ZrVS$_{2}$Se$_{2}$ [#187], keeping the MoVS$_{2}$Se$_{2}$ lattice / HSEsol / maximum site-projected spin moment: 1.178 Bohr magnetons
CsScMnI$_{6}$ [#149], biaxially strained by -3% in the (0001) plane / B1WC / maximum site-projected spin moment: 4.447 Bohr magnetons
hexagonal U$_{3}$O$_{8}$ / HSE12s / maximum site-projected spin moment: 0.602 Bohr magnetons
C$_{8}$H$_{12}$Cl$_{4}$N$_{4}$O$_{2}$V$_{2}$ [#2] / optB88-vdW+U / maximum site-projected spin moment: 1.019 Bohr magnetons